Simulation summary

| compound | symmetry | theory | result |
|---|---|---|---|
| sodium gallium fluoride Na₃GaF₆ | Ia3̄, no. 206 | DFT-HSE06 | calculated band gap 8.0 eV |
| CrVO₂ClF | I4/m, no. 87 | r²SCAN+U | density 3.70 g/cm³; decomposition energy (negative if stable) 43 meV/atom |
| Hf-Cu compound Hf₇Cu₁₀ | Cmce, no. 64 | r²SCAN, at 300 K with vibrations | equilibrium volume at 300 K (r2SCAN + phonons) 15.79 Å³/atom |
| Li₆Pr₃Bi₃Te₄O₂₄ | I4₁32, no. 214 | DFT-r2SCAN | density 6.56 g/cm³; decomposition energy (negative if stable) 0 meV/atom |
| Sb₄Se₅S | R3m, no. 160 | r²SCAN+rVV10 | density 5.69 g/cm³; decomposition energy (negative if stable) 33 meV/atom; atomization energy per atom 3.04 eV per atom |
| layered α-LiAlO₂ | - | a fit to the RPA's screening (on r²SCAN's bands) | screening wave vector 1.48 Å⁻¹ |
| Co₄AlSi₆P | P4̄3m, no. 215 | DFT-r2SCAN | E_f -0.4 eV per atom |
| SiTe | R3m, no. 160 | r²SCAN+rVV10 | magnetization M 0.0 μB per atom |